Relaxed structures from a DFT study of F on C's site at the Si core of the Frank partial of vacancy type in SiC (P63mc)

They can include metastable forms and reference structures, such as a clean host or a free molecule. Learned potentials proposed many of the starting structures, and made any amorphous part.

The defect in the dipole's cell (C359FSi360, charge +1), relaxed in r2SCAN:
720
Lattice="15.9459 -19.0004 0.0069 16.0182 19.0004 0.1043 0 0 12.3107" pbc="T T T"
C 15.933 -9.074 0.032
Si 19.473 -8.437 0.048
C 14.194 -6.488 0.052
C 19.481 -6.549 0.073
Si 15.981 -5.932 0.07
Si 21.236 -5.87 0.074
C 16.03 -4.062 0.108
C 21.255 -4.003 0.096
C 10.708 -3.706 0.068
Si 17.795 -3.444 0.114
Si 12.549 -3.336 0.105
C 8.993 2.866 0.115
C 10.699 5.607 0.108
Si 7.12 5.747 0.061
C 21.29 5.837 0.137
C 16.02 5.929 0.12
Si 12.468 6.379 0.108
C 7.129 7.653 0.057
C 12.496 8.259 0.064
C 17.785 8.443 0.14
Si 10.673 8.683 0.067
Si 21.363 8.955 0.119
C 17.874 -1.571 0.156
C 12.692 -1.511 0.189
Si 10.981 -0.869 0.236
Si 16.134 -0.944 0.167
Si 21.365 -0.925 0.157
C 16.127 0.922 0.201
Si 14.392 1.546 0.21
Si 19.552 1.52 0.244
C 14.299 3.409 0.162
C 19.512 3.382 0.195
Si 10.738 3.747 0.15
Si 16.035 4.046 0.157
Si 21.261 3.972 0.17
Si 17.783 6.532 0.156
C 11.045 0.92 0.293
C 21.289 0.904 0.318
Si 9.224 1.026 0.397
Si 6.355 0.234 1.22
C 4.492 -0.355 1.341
C 25.257 0.462 1.349
C 7.997 -3.314 1.405
C 2.626 -2.899 1.435
Si 4.455 -2.301 1.414
Si 0.787 0.33 1.42
C 16.781 -16.749 1.466
C 18.617 -14.199 1.517
C 13.23 -14.034 1.502
Si 15.03 -13.485 1.513
Si 20.407 -13.518 1.544
C 15.038 -11.568 1.543
C 9.733 -11.096 1.526
Si 13.282 -10.82 1.539
C 7.943 -8.384 1.506
Si 11.511 -8.145 1.542
C 6.162 -5.67 1.474
Si 7.97 -5.219 1.462
Si 24.23 -1.106 1.54
C 30.89 -0.301 1.532
Si 27.185 0.535 1.479
C 6.351 2.287 1.475
Si 2.664 2.881 1.466
Si 14.968 16.761 1.547
C 20.401 -11.589 1.57
Si 18.607 -10.997 1.56
C 18.597 -9.097 1.58
C 13.262 -8.929 1.557
C 23.926 -8.749 1.594
Si 16.829 -8.458 1.578
Si 22.118 -8.309 1.593
C 16.843 -6.569 1.605
C 22.118 -6.44 1.61
C 11.517 -6.264 1.558
Si 18.61 -5.941 1.615
Si 13.338 -5.832 1.593
Si 23.865 -5.714 1.598
C 18.647 -4.068 1.645
C 13.397 -3.983 1.64
C 23.845 -3.893 1.596
Si 20.398 -3.411 1.644
Si 9.817 -3.009 1.61
Si 25.497 -2.978 1.589
C 29.108 -2.929 1.56
C 27.364 2.525 1.566
Si 29.186 3.031 1.576
Si 8.04 3.309 1.628
Si 23.884 3.798 1.59
C 8.034 5.219 1.612
C 23.937 5.646 1.605
Si 25.758 6.006 1.61
Si 9.781 6.098 1.637
C 9.805 7.982 1.611
Si 7.985 8.373 1.595
C 15.131 8.424 1.598
C 20.427 8.388 1.643
Si 24.005 8.726 1.625
Si 13.333 8.945 1.608
C 13.322 10.844 1.592
C 18.642 10.975 1.602
Si 11.51 11.3 1.591
Si 22.205 11.423 1.609
Si 16.856 11.641 1.591
C 11.496 13.215 1.582
C 16.839 13.559 1.571
Si 13.214 14.093 1.572
Si 18.634 14.179 1.567
Si 15.182 -3.422 1.653
C 15.278 -1.557 1.703
C 20.493 -1.549 1.689
Si 13.551 -0.918 1.726
Si 18.732 -0.95 1.703
Si 16.962 1.552 1.738
C 11.683 3.322 1.702
C 16.901 3.433 1.7
C 22.101 3.353 1.71
Si 13.412 3.989 1.695
Si 18.65 4.035 1.713
C 13.378 5.842 1.655
C 18.654 5.916 1.687
Si 15.127 6.537 1.653
Si 20.426 6.501 1.669
Si 18.668 9.079 1.667
C 9.95 -1.177 1.803
C 13.57 0.926 1.758
C 18.698 0.914 1.767
Si 11.83 1.506 1.807
Si 22.176 1.506 1.898
C 8.765 -0.066 2.045
C 7.282 -0.555 2.609
Si 24.481 1.275 2.839
Si 7.181 -2.504 2.898
C 1.717 -0.319 2.948
Si 3.565 0.31 2.913
C 14.039 -16.687 3.004
Si 15.872 -16.094 3.011
C 15.912 -14.17 3.046
Si 12.381 -13.294 3.048
Si 8.846 -7.845 3.046
C 8.83 -5.946 3.02
Si 5.313 -4.939 3.005
C 5.345 -2.998 2.964
C 28.057 -0.266 3.038
C 3.587 2.24 2.996
Si 5.405 2.91 3.023
Si 17.712 -13.554 3.06
C 17.716 -11.636 3.092
C 12.379 -11.38 3.075
Si 15.941 -10.968 3.087
Si 21.265 -10.886 3.116
Si 10.635 -10.565 3.07
C 15.933 -9.074 3.109
C 21.252 -8.998 3.126
C 10.596 -8.674 3.076
Si 14.176 -8.365 3.103
Si 19.473 -8.437 3.125
Si 24.797 -8.042 3.134
C 14.194 -6.488 3.13
C 24.8 -6.171 3.135
Si 15.981 -5.932 3.148
Si 10.66 -5.569 3.097
Si 26.519 -5.267 3.128
C 10.708 -3.705 3.146
Si 22.992 -3.32 3.135
C 26.493 -3.337 3.124
Si 28.155 -2.328 3.094
C 23.156 -1.422 3.111
Si 29.958 0.362 3.069
C 24.7 3.094 3.107
Si 26.545 3.328 3.118
C 5.385 4.872 3.075
C 26.6 5.251 3.144
Si 7.12 5.747 3.138
C 7.129 7.653 3.133
C 12.466 8.254 3.15
Si 10.657 8.682 3.149
Si 15.986 9.083 3.14
C 10.663 10.564 3.132
C 21.302 10.851 3.148
C 15.972 10.985 3.129
Si 14.17 11.559 3.128
Si 19.54 11.599 3.137
C 14.145 13.499 3.113
C 19.527 13.515 3.109
Si 15.924 14.197 3.106
C 15.9 16.124 3.087
Si 17.725 16.759 3.076
C 19.481 -6.549 3.15
Si 21.236 -5.869 3.152
C 16.03 -4.062 3.185
C 21.254 -4.003 3.174
Si 17.794 -3.444 3.192
Si 12.549 -3.336 3.183
C 17.873 -1.571 3.235
Si 16.133 -0.941 3.243
Si 21.361 -0.919 3.235
C 8.991 2.865 3.194
C 14.297 3.409 3.239
Si 10.735 3.745 3.228
Si 21.254 3.985 3.242
Si 16.033 4.052 3.232
C 10.692 5.605 3.187
C 21.279 5.849 3.207
C 16.013 5.929 3.198
Si 23.078 6.331 3.155
Si 12.457 6.375 3.187
Si 17.771 6.566 3.21
C 23.076 8.206 3.159
C 17.763 8.461 3.17
Si 21.328 8.961 3.177
C 12.692 -1.511 3.266
Si 10.981 -0.869 3.314
C 16.127 0.926 3.276
Si 14.391 1.547 3.287
Si 19.544 1.541 3.313
C 19.498 3.414 3.253
C 11.045 0.919 3.371
C 21.281 0.912 3.395
Si 9.224 1.025 3.475
Si 6.356 0.236 4.298
C 4.492 -0.351 4.419
C 25.258 0.461 4.428
C 16.782 -16.749 4.544
Si 7.97 -5.218 4.54
C 7.998 -3.312 4.483
C 2.625 -2.89 4.513
Si 4.456 -2.296 4.491
Si 0.787 0.33 4.497
Si 2.664 2.881 4.543
C 18.618 -14.198 4.595
C 13.231 -14.034 4.581
Si 15.031 -13.485 4.591
Si 20.407 -13.517 4.621
C 15.039 -11.568 4.621
C 20.402 -11.588 4.647
C 9.72 -11.094 4.606
Si 18.607 -10.997 4.637
Si 13.284 -10.82 4.617
C 13.263 -8.928 4.635
C 7.939 -8.382 4.586
Si 11.512 -8.144 4.62
C 11.517 -6.263 4.636
C 6.163 -5.668 4.553
C 29.107 -2.926 4.636
Si 24.229 -1.105 4.617
C 30.89 -0.299 4.609
Si 27.185 0.535 4.557
C 6.35 2.287 4.553
C 27.365 2.524 4.644
C 16.838 13.568 4.647
Si 13.211 14.097 4.648
Si 18.635 14.192 4.641
Si 14.967 16.766 4.623
C 18.597 -9.097 4.658
C 23.924 -8.748 4.672
Si 16.829 -8.458 4.655
Si 22.117 -8.308 4.67
C 16.844 -6.569 4.683
C 22.117 -6.44 4.687
Si 18.61 -5.941 4.693
Si 13.339 -5.832 4.671
Si 23.864 -5.712 4.675
C 18.647 -4.068 4.723
C 13.397 -3.983 4.718
C 23.844 -3.892 4.673
Si 15.182 -3.421 4.73
Si 20.397 -3.409 4.722
Si 9.817 -3.008 4.687
Si 25.497 -2.977 4.665
Si 29.187 3.03 4.653
Si 8.04 3.309 4.706
Si 23.879 3.802 4.667
C 8.032 5.218 4.691
C 23.928 5.651 4.683
C 13.372 5.841 4.733
Si 25.752 6.008 4.689
Si 9.778 6.097 4.717
Si 15.119 6.537 4.724
Si 20.412 6.512 4.739
C 9.795 7.981 4.691
Si 7.979 8.373 4.674
C 15.105 8.424 4.669
C 20.406 8.396 4.712
Si 23.982 8.729 4.703
Si 13.314 8.946 4.683
Si 18.651 9.089 4.688
C 13.314 10.846 4.669
C 18.637 10.988 4.672
Si 11.504 11.302 4.668
Si 22.201 11.422 4.685
Si 16.852 11.648 4.662
C 11.493 13.217 4.66
C 15.277 -1.556 4.779
C 20.492 -1.548 4.766
Si 13.551 -0.917 4.803
Si 18.732 -0.945 4.777
C 13.57 0.926 4.835
C 18.698 0.922 4.839
Si 16.96 1.555 4.814
C 11.682 3.321 4.78
C 16.898 3.435 4.776
C 22.093 3.362 4.786
Si 13.41 3.988 4.771
Si 18.642 4.051 4.78
C 18.64 5.93 4.757
C 9.951 -1.177 4.881
Si 11.829 1.506 4.885
Si 22.171 1.513 4.973
C 8.766 -0.066 5.122
C 7.283 -0.554 5.686
Si 24.48 1.276 5.915
C 5.347 -2.993 6.042
Si 7.182 -2.502 5.976
C 1.717 -0.317 6.027
Si 3.566 0.312 5.991
C 14.04 -16.687 6.082
Si 15.873 -16.094 6.089
C 15.912 -14.17 6.124
Si 17.713 -13.554 6.138
Si 12.38 -13.294 6.125
Si 10.633 -10.564 6.144
Si 8.845 -7.844 6.123
C 8.83 -5.945 6.098
Si 5.314 -4.931 6.08
C 28.057 -0.265 6.115
Si 29.959 0.362 6.147
C 3.587 2.241 6.074
Si 5.405 2.911 6.101
C 17.716 -11.636 6.169
C 12.378 -11.38 6.152
Si 15.941 -10.968 6.165
Si 21.264 -10.886 6.195
C 15.934 -9.073 6.187
C 21.252 -8.998 6.204
C 10.596 -8.673 6.153
Si 14.177 -8.365 6.181
Si 19.473 -8.437 6.203
Si 24.794 -8.041 6.211
C 14.195 -6.487 6.207
C 19.481 -6.549 6.228
C 24.798 -6.17 6.212
Si 15.982 -5.932 6.225
Si 21.236 -5.869 6.23
Si 10.66 -5.568 6.175
Si 26.516 -5.265 6.205
C 10.708 -3.705 6.223
Si 22.992 -3.319 6.212
C 26.493 -3.335 6.201
Si 28.154 -2.325 6.171
C 23.156 -1.421 6.188
C 24.698 3.095 6.182
Si 26.544 3.328 6.194
C 5.385 4.872 6.154
C 26.599 5.251 6.22
Si 7.119 5.747 6.217
Si 23.066 6.336 6.233
C 7.128 7.654 6.213
C 23.044 8.212 6.243
C 12.456 8.255 6.227
C 17.729 8.468 6.189
Si 10.65 8.683 6.227
Si 15.96 9.089 6.187
C 10.659 10.565 6.209
C 21.291 10.857 6.225
C 15.965 10.996 6.203
Si 14.163 11.567 6.201
Si 19.54 11.623 6.195
C 14.142 13.506 6.189
C 19.529 13.533 6.18
Si 15.919 14.212 6.177
C 15.898 16.133 6.163
Si 17.725 16.762 6.154
C 16.031 -4.061 6.262
C 21.254 -4.002 6.251
Si 17.795 -3.443 6.268
Si 12.549 -3.336 6.261
C 17.873 -1.57 6.31
C 12.692 -1.51 6.344
Si 16.133 -0.942 6.319
Si 21.36 -0.919 6.311
C 8.991 2.866 6.272
C 14.296 3.408 6.316
C 19.495 3.418 6.322
Si 10.735 3.745 6.306
Si 21.25 3.993 6.319
Si 16.031 4.05 6.306
C 10.692 5.605 6.266
C 16.01 5.928 6.273
C 21.263 5.861 6.287
Si 12.457 6.377 6.266
Si 17.756 6.579 6.276
Si 21.275 8.97 6.261
Si 10.981 -0.869 6.392
C 11.045 0.919 6.45
C 16.126 0.925 6.352
Si 14.39 1.546 6.364
Si 19.543 1.54 6.386
C 21.279 0.913 6.47
Si 9.224 1.026 6.552
Si 6.356 0.237 7.376
C 4.493 -0.351 7.497
C 25.258 0.461 7.504
C 16.782 -16.748 7.622
C 6.16 -5.668 7.63
Si 7.969 -5.218 7.618
C 7.997 -3.313 7.561
C 2.627 -2.89 7.593
Si 4.457 -2.295 7.569
Si 0.787 0.331 7.576
Si 27.185 0.535 7.634
C 6.351 2.288 7.631
Si 2.664 2.881 7.622
C 18.618 -14.198 7.673
C 13.231 -14.034 7.657
Si 15.03 -13.485 7.668
Si 20.407 -13.517 7.7
C 15.039 -11.568 7.698
C 20.401 -11.588 7.726
C 9.72 -11.094 7.679
Si 18.607 -10.996 7.715
Si 13.284 -10.82 7.694
C 18.597 -9.097 7.736
C 13.263 -8.928 7.712
Si 16.829 -8.458 7.733
C 7.937 -8.381 7.661
Si 22.117 -8.308 7.748
Si 11.512 -8.144 7.697
C 11.518 -6.262 7.714
Si 13.339 -5.831 7.749
Si 25.497 -2.977 7.744
C 29.105 -2.922 7.714
Si 24.229 -1.105 7.695
C 30.89 -0.299 7.689
C 27.364 2.524 7.721
Si 29.187 3.03 7.731
Si 23.879 3.801 7.741
C 15.091 8.426 7.718
Si 18.498 9.196 7.708
C 13.312 10.852 7.745
C 18.625 11.056 7.725
Si 11.501 11.305 7.744
Si 16.841 11.697 7.726
C 11.491 13.219 7.736
C 16.832 13.595 7.717
Si 13.207 14.105 7.724
Si 18.636 14.192 7.718
Si 14.967 16.766 7.702
C 23.925 -8.748 7.75
C 16.844 -6.569 7.761
C 22.118 -6.44 7.765
Si 18.61 -5.941 7.77
Si 23.864 -5.713 7.753
C 18.647 -4.067 7.8
C 13.397 -3.982 7.795
C 23.845 -3.892 7.751
Si 15.182 -3.421 7.807
Si 20.398 -3.41 7.799
Si 9.817 -3.008 7.765
C 20.493 -1.548 7.843
Si 8.04 3.309 7.784
Si 13.412 3.989 7.847
C 8.033 5.219 7.769
C 23.928 5.649 7.754
C 13.383 5.843 7.813
C 18.633 5.93 7.838
Si 25.752 6.007 7.763
Si 9.779 6.098 7.796
Si 15.129 6.543 7.796
Si 20.402 6.525 7.823
C 9.799 7.982 7.774
Si 7.982 8.373 7.755
C 20.308 8.416 7.82
Si 23.983 8.73 7.772
Si 13.306 8.951 7.756
Si 22.199 11.424 7.758
C 15.278 -1.557 7.856
Si 13.551 -0.918 7.881
Si 18.733 -0.948 7.853
C 13.57 0.926 7.913
C 18.698 0.919 7.914
Si 16.96 1.546 7.89
C 11.684 3.322 7.858
C 16.897 3.428 7.852
C 22.093 3.358 7.858
Si 18.646 4.02 7.853
C 9.951 -1.177 7.96
Si 11.83 1.506 7.963
Si 22.172 1.51 8.047
C 8.765 -0.067 8.201
C 7.282 -0.556 8.764
Si 24.481 1.275 8.991
C 5.343 -3 9.119
Si 7.18 -2.505 9.054
C 1.717 -0.318 9.105
Si 3.565 0.311 9.069
Si 15.998 9.196 9.145
C 14.039 -16.687 9.16
Si 15.873 -16.093 9.167
C 15.912 -14.17 9.202
Si 17.712 -13.554 9.216
Si 12.381 -13.294 9.201
C 17.716 -11.636 9.247
C 12.379 -11.38 9.227
Si 15.941 -10.968 9.242
Si 10.634 -10.565 9.218
C 10.596 -8.674 9.229
Si 8.845 -7.844 9.198
C 8.83 -5.946 9.175
Si 5.31 -4.941 9.16
C 28.057 -0.265 9.194
Si 29.959 0.362 9.226
C 3.587 2.241 9.152
Si 5.405 2.91 9.179
C 5.385 4.872 9.231
C 15.899 16.129 9.246
Si 17.725 16.761 9.234
Si 21.264 -10.886 9.273
C 15.934 -9.073 9.265
C 21.252 -8.998 9.282
Si 14.177 -8.365 9.258
Si 19.473 -8.437 9.281
Si 24.797 -8.042 9.29
C 14.195 -6.488 9.285
C 19.481 -6.549 9.306
C 24.8 -6.171 9.29
Si 15.982 -5.932 9.303
Si 21.236 -5.869 9.307
Si 10.661 -5.569 9.252
Si 26.518 -5.266 9.284
C 16.031 -4.061 9.34
C 21.255 -4.003 9.329
C 10.708 -3.705 9.301
Si 17.795 -3.444 9.346
Si 12.549 -3.336 9.338
Si 22.993 -3.32 9.29
C 26.493 -3.336 9.28
Si 28.155 -2.326 9.251
C 23.158 -1.423 9.266
C 8.993 2.866 9.349
C 24.698 3.094 9.258
Si 26.544 3.328 9.271
C 26.599 5.251 9.295
C 10.697 5.607 9.343
Si 7.119 5.747 9.295
Si 23.074 6.33 9.304
Si 12.464 6.379 9.343
C 7.128 7.654 9.292
C 23.054 8.207 9.306
C 12.478 8.258 9.31
Si 10.662 8.684 9.309
Si 21.298 8.965 9.317
C 10.665 10.564 9.288
C 21.292 10.85 9.301
C 15.951 11.06 9.264
Si 14.15 11.586 9.278
Si 19.536 11.594 9.272
C 14.134 13.518 9.266
C 19.521 13.509 9.269
Si 15.919 14.206 9.261
C 17.875 -1.57 9.388
C 12.692 -1.51 9.422
Si 16.134 -0.945 9.398
Si 21.362 -0.922 9.389
C 16.127 0.922 9.43
Si 14.39 1.542 9.443
C 14.295 3.407 9.395
C 19.498 3.402 9.402
Si 10.738 3.747 9.384
Si 16.031 4.021 9.39
Si 21.253 3.98 9.392
C 21.272 5.85 9.355
C 16.029 5.926 9.356
Si 17.812 6.277 9.429
Si 10.981 -0.869 9.47
C 11.045 0.92 9.528
C 21.283 0.908 9.547
Si 19.546 1.529 9.463
Si 9.224 1.026 9.63
F 18.065 7.955 9.876
Si 6.355 0.235 10.454
C 7.997 -3.315 10.638
Si 4.455 -2.3 10.646
C 4.491 -0.354 10.574
C 25.258 0.461 10.582
C 16.781 -16.749 10.7
C 13.23 -14.034 10.735
Si 15.03 -13.485 10.745
C 7.939 -8.385 10.737
C 6.162 -5.673 10.707
Si 7.97 -5.22 10.695
C 2.625 -2.897 10.671
Si 0.787 0.33 10.654
Si 27.185 0.535 10.712
C 6.351 2.287 10.709
Si 2.664 2.881 10.699
C 18.617 -14.199 10.75
Si 20.407 -13.517 10.777
C 15.039 -11.568 10.775
C 20.401 -11.589 10.803
C 9.724 -11.096 10.753
Si 18.607 -10.997 10.793
Si 13.283 -10.82 10.77
C 18.597 -9.097 10.813
C 13.262 -8.928 10.789
C 23.926 -8.749 10.828
Si 16.829 -8.458 10.811
Si 22.118 -8.308 10.826
Si 11.512 -8.144 10.774
C 16.843 -6.569 10.838
C 22.119 -6.44 10.843
C 11.517 -6.263 10.791
Si 18.61 -5.941 10.848
Si 13.339 -5.832 10.826
Si 23.866 -5.714 10.831
C 23.846 -3.894 10.829
Si 9.817 -3.009 10.843
Si 25.498 -2.978 10.822
C 29.106 -2.924 10.795
Si 24.23 -1.106 10.773
C 30.89 -0.3 10.767
C 27.364 2.524 10.798
Si 29.186 3.03 10.808
Si 23.88 3.799 10.819
C 8.034 5.219 10.846
C 23.931 5.648 10.831
Si 25.754 6.006 10.839
C 9.803 7.982 10.85
Si 7.984 8.373 10.831
C 15.209 8.447 10.781
Si 23.991 8.726 10.845
Si 13.367 8.953 10.822
C 13.326 10.849 10.822
C 18.627 10.928 10.81
Si 11.511 11.299 10.825
Si 22.202 11.42 10.835
Si 16.839 11.642 10.816
C 11.496 13.215 10.816
C 16.841 13.558 10.802
Si 13.21 14.101 10.806
Si 18.634 14.183 10.798
Si 14.968 16.764 10.782
C 18.647 -4.068 10.878
C 13.397 -3.983 10.873
Si 15.182 -3.422 10.885
Si 20.398 -3.411 10.877
C 15.278 -1.557 10.935
C 20.494 -1.55 10.921
Si 18.734 -0.949 10.933
Si 8.041 3.309 10.861
C 11.687 3.325 10.935
C 16.901 3.419 10.937
C 22.094 3.355 10.936
Si 13.416 3.993 10.929
C 13.392 5.851 10.885
Si 9.781 6.098 10.872
Si 20.442 6.469 10.913
Si 15.145 6.552 10.884
C 20.456 8.37 10.9
C 9.95 -1.178 11.037
Si 13.551 -0.918 10.96
C 13.571 0.925 10.992
C 18.702 0.917 10.996
Si 11.831 1.508 11.041
Si 16.959 1.54 10.973
Si 18.667 3.968 10.971
C 18.682 5.822 10.966
Si 22.173 1.506 11.126
Si 18.789 9.093 11.083
C 8.765 -0.067 11.279
C 7.281 -0.557 11.842
Si 7.179 -2.507 12.131
Si 3.565 0.309 12.146
Si 24.482 1.275 12.069
C 14.039 -16.687 12.237
Si 15.872 -16.094 12.245
Si 5.313 -4.945 12.236
C 5.342 -3.003 12.197
C 1.716 -0.321 12.182
C 3.586 2.239 12.229
C 15.912 -14.17 12.279
Si 17.712 -13.554 12.293
Si 12.381 -13.294 12.279
C 17.715 -11.636 12.325
C 12.379 -11.381 12.305
Si 15.94 -10.968 12.32
Si 10.635 -10.566 12.297
C 10.596 -8.675 12.306
Si 14.176 -8.365 12.336
Si 8.846 -7.846 12.276
C 8.83 -5.947 12.252
Si 10.66 -5.569 12.329
Si 28.155 -2.327 12.329
C 23.159 -1.426 12.344
C 28.057 -0.265 12.272
Si 29.958 0.362 12.303
Si 5.405 2.91 12.256
C 24.698 3.094 12.336
Si 26.545 3.328 12.349
C 5.385 4.872 12.308
C 14.147 13.499 12.344
C 19.522 13.5 12.338
Si 15.926 14.195 12.341
C 15.901 16.121 12.321
Si 17.725 16.757 12.311
Si 21.265 -10.886 12.35
C 21.253 -8.998 12.36
Si 24.8 -8.043 12.367
C 24.801 -6.172 12.368
Si 26.52 -5.268 12.362
Si 22.993 -3.322 12.368
C 26.493 -3.338 12.357
C 26.599 5.251 12.374
Si 23.088 6.324 12.39
C 23.094 8.2 12.395
Si 16.005 9.086 12.37
C 10.668 10.562 12.365
C 21.305 10.845 12.38
C 15.98 10.984 12.361
Si 14.173 11.559 12.361
Si 19.543 11.587 12.377
